DFT results

When an O atom (bonded to 3 In and 1 Zn; 3.35 Å from the defect) at an O vacancy (charge 0; the missing O was bonded to 1 In, 1 Ga and 2 Zn; nearest metals Ga at 1.7 Å, Zn at 2.0 Å, In at 2.4 Å, Zn at 2.5 Å and Ga at 3.2 Å) in amorphous indium gallium zinc oxide with an atomic ratio of In:Ga:Zn = 3:2:1 is calculated with r2SCAN meta-GGA (remark: such values missed their lab check; a learned potential made the glass), the ¹⁷O QCC (C_Q) is -2.34 MHz and the quadrupole asymmetry parameter η is 0.80.
When a ferroelectric Pca2_1 ZrO2(001) film sandwiched between Ti-terminated TiN(111) electrodes under short-circuit conditions (8 cation planes thick, rock-salt TiN strained to fit the film, abrupt single-domain model, polarization counted from cubic fluorite, with 1 O added for each outermost cation at its top interface, polarized away from the top interface) is calculated with TASK on r2SCAN+rVV10 geometries (remark: the same calculation in HSE06 missed its lab check), the conduction-band offset from the electrode Fermi level (P away from the interface) is 1.58 eV, the electron SBH at the interface on the head side of the polarization vector is 0.64 eV, the hole barrier Φh at the interface with negative bound polarization charge is 3.56 eV and the hole Schottky barrier height with polarization pointing toward the interface is 4.50 eV.
We ran HSE06 hybrid DFT on Bi on Ti's site in anatase TiO2 (I41/amd) (charge 0, spin 1/2, about D2d symmetry, nucleus: Bi with 6 O at 2.11 to 2.18 Å, part of the defect and with the most spin) (remark: this charge is never the stable one; the isotropic part lacks core polarization) and found that its ²⁰⁹Bi hyperfine coupling, principal component smallest in absolute value is 29324 MHz, its second-largest-magnitude principal hyperfine constant of ²⁰⁹Bi is 29353 MHz and its largest-magnitude principal value of the ²⁰⁹Bi hyperfine tensor is 29353 MHz.
When Pt on Si's site with added H near the interface of SiO2 on Si0.75Ge0.25(001) strained to Si (3.4 Å into the Si0.75Ge0.25 from interface 1) is calculated with HSE06 hybrid DFT (remark: one site in one model), the net spin polarization N↑ − N↓ in charge state +1 is 0.00 μ_B.
We ran ωB97X-D3(BJ) on the transition state of the gas-phase abstraction Ti(CH3)Cl3 + O → Ti(CH2)Cl3 + OH (triplet path) and found that its abs(ν_imag) is 1686 cm-1, its net Hirshfeld charge on the first reactant moiety is 0.10 e and its sum of atomic spin populations over the first reactant is 0.54.
When the reaction Al(CH3)2* + H* → AlCH3* + CH4(g) (elimination from an adsorbed fragment; the group's CH3 leaves with the other site's H) at two bonded surface atoms (Al-H and N-Al(CH3)2) on otherwise clean AlN(10-10) (1.23 nm² cell) is calculated with HSE06-D3(BJ)//r2SCAN+rVV10 (remark: not checked against measurements; a higher saddle may lie on the way; the forward barrier counts from a state in which a bond has already changed; the saddle covers only a later part of the step; the saddle covers only part of the step; the surface rearranged as it relaxed), the transition-state energy relative to the adsorbed products is 0.83 eV.
We ran r2SCAN+rVV10 on a bilayer of BiTeCl (Te-Bi-Cl from the bottom) on BiTeCl (Cl-Bi-Te from the bottom) sliding from AcB CbA to AcB AcB stacking (sites lettered from the bottom, anions in capitals) (remark: not checked against measurements) and found that its fixed lattice constant (a = a_monolayer) is 4.247 angstrom, its absolute vacuum-level offset across a lone BiTeCl layer on this lattice is 0.980 V, its interlayer binding energy (in AcB AcB stacking) is 14.70 meV/Å², its sliding barrier (out of AcB AcB stacking) is 24.44 meV per unit cell, its sliding barrier per area (out of AcB AcB stacking) is 1.565 meV/Å² and its sliding barrier (out of AcB CbA stacking) is 15.55 meV per unit cell.
When a PKA on the Hf sublattice of HfO2 (monoclinic baddeleyite structure, axes a < b < c, β = 99°, bonded to 7 O, 192-atom cell at 0 K, kicked about 3° off [001], 31° from pointing at a bonded neighbour, on a line that passes 1.1 Å from the O atom 1.8 Å ahead, one trajectory after a recoil of 39.1 eV) is calculated with r2SCAN molecular dynamics, the number of surviving Hf vacancies is 1, the number of surviving O vacancies is 0.00, the number of displaced atoms remaining (interstitial, off-site or antisite) is 1, the number of same-species replacements is 0.00 and the distance between the initial and final positions of the primary knock-on atom (PKA) is 3.3 angstrom.
When the formation of CrO2(SiClF2)Cl from CrO2Cl2 and SiF2 via gas-phase insertion is calculated with ωB97X-D3(BJ) (remark: a species has a lower, rearranged form), the charge on the chromium centre in the product by Hirshfeld partitioning is 0.60 e and the charge on the silicon centre in the product by Hirshfeld partitioning is 0.41 e.
When HCOOH* dissociation to CHOH* + O* on N(CH3)2/Mo(110) with 2.7 N(CH3)2 species/nm² (1.12 nm² cell) is calculated with r2SCAN+rVV10//rev-vdW-DF2 (remark: not checked against measurements), the ΔEr (each adsorbed species calculated separately) is -1.40 eV.
When a Ga atom (bonded to 4 O; 3.37 Å from the defect) at interstitial H (charge -1; as H on metal; nearest metals Ga at 1.5 Å, Ga at 2.5 Å, Ga at 2.8 Å, Ga at 2.9 Å and Ga at 2.9 Å) in a-GaZnO (Ga:Zn = 5:1) is calculated with r2SCAN meta-GGA (remark: not checked against measurements; a learned potential made the glass; usually not the lowest form at this charge; includes a lasting rearrangement of the glass; without the cell's charged background, about 0.2 eV higher per unit of positive charge; with the core hole its sign may differ), the initial-state contribution to the Ga 1s binding energy shift from the average over Ga atoms in the defect-free film is 0.09 eV and the Ga 1s BE shift (initial state only, same atom, defective minus pristine) is 0.06 eV.
We ran r2SCAN-D4//ωB97X-D3(BJ) on the gas-phase dissociative ionization e⁻ + NbCl4(OiPr) → NbCl4⁺ + OiPr + 2 e⁻ (remark: not checked against measurements) and found that its thermochemical threshold at 0 K is 11.02 eV.